DFT results

DFT-PBEsol run on (Sc, W)-codoped t-ZrO2 (P42/nmc) with dopants on 12.5% and 6.25% of cation sites, respectively, zero stress, one Zr26Sc4W2O64 special quasirandom structure (SQS) (remark: not checked against measurements; the tetragonal cell is distorted, and is tetragonal only on average) finished: orientationally averaged ε∞ = 5.60
DFT-PBEsol run on monoclinic Hf0.5Zr0.5O2, space group P21/c, with Al on 9.38% and V on 9.38% of cation sites, zero stress, one Hf13Zr13Al3V3O64 special quasirandom structure (SQS) (remark: not checked against measurements) finished: orientationally averaged ε∞ = 5.33